compound, space group, case, functional, remark, result, experiment
Mg3Au3Ge, R-3m, -, DFT (PBEsol), without LO-TO splitting, highest-frequency Γ mode without LO–TO splitting 290 1/cm, -
Li3Sb, Fm-3m, "+3% biaxial strain in the (001) plane, other dimensions held", r2SCAN meta-GGA, -, calculated bandgap 1.02 eV, "unstrained Li3Sb (β, Fm-3m): band gap 1.25 eV"
Mg3Cd2ZnTe6, P3m1, -, PET-OMat-S+D3(BJ) (machine-learned potential), -, VRH shear modulus G 11.84 GPa; polycrystalline Young's modulus (Hill) 32.30 GPa; second-order elastic constant C11 55.98 GPa; second-order elastic constant C12 34.08 GPa; second-order elastic constant C13 27.36 GPa; second-order elastic constant C33 67.83 GPa, -
Cu2GaScTe4, I-4, -, r2SCAN meta-GGA, -, formation energy per atom -0.54 eV per atom, -
BaAl2Sn2, I4/mmm, -, DFT (PBEsol), -, atomic volume 26.9 Å³/atom, -
Zr2CoNi, P21/m, -, r2SCAN+rVV10, -, calculated bandgap 0.00 eV, -
Ti3Au, P4/mmm, biaxially strained by -1% in the (001) plane, r2SCAN meta-GGA, -, "near-Fermi-level density of states (DOS, window half-width ≈ 0.2 eV) 0.981 states/eV per atom; Fermi-surface average of v_F 2.125 10⁵ m/s; strain energy 1.193 meV per atom; avg. in-plane stress (+ = tension) -1.021 GPa", -
ZrNbTi2Ge2, I4mm, -, OFR2, -, "near-Fermi-level density of states (DOS, window half-width ≈ 0.4 eV) 0.775 states/eV per atom", -
BaPtF, R-3m, -, r2SCAN meta-GGA, -, cell length a 4.381 Å; c-axis lattice parameter 25.03 Å; crystallographic density D_x 8.418 g cm⁻³; mean nearest-neighbour distance 2.634 Å, -
InAl3As4, I4/mmm, -, AM05, -, "near-Fermi-level density of states (DOS, window half-width ≈ 0.2 eV) 0.481 states/eV per atom", -
La2Y3Ta2O12, C2/m, -, r2SCAN+D3(BJ)-ATM, -, formation energy per atom -3.61 eV per atom, -
K2ZnO2, Ibam, -, r2SCAN meta-GGA, -, lowest zone-center optical phonon frequency (negative if imaginary) 58.20 1/cm; ⟨ε_∞⟩ 3.073; n_∞ (orientational average) 1.753, -